DFT results

| Compound | Case | Theory | Remark | Log10 of the uptake rate on Mo(110) over that on Si3N4 (150 °C) | Log10 of the uptake rate on Mo(110) over that on Si3N4 (250 °C) | Log10 of the uptake rate on Mo(110) over that on Si3N4 (350 °C) |
|---|---|---|---|---|---|---|
| Mo(110) (bare) against a-Si3N4 terminated by NH2 at 4.3 per nm² and NH at 4.3 per nm² | initial uptake of dicarbonyl(methylcyclopentadienyl)(nitrosyl)molybdenum after the inhibitor bis(dimethylamino)dimethylsilane (100 Pa; a full layer wherever it stays), P_prec = 10 Pa | transition-state theory on rev-vdW-DF2//r2SCAN+rVV10 (no better than guessing on published processes) | this method missed its lab check on sticking probabilities; first steps on ideal surfaces, not a film's selectivity; one patch of a glass that a learned potential made; the slab has a lower form; this approach missed its lab check on selectivity; uptake on Mo(110) is rough | 8.1 | 6.5 | 5.4 |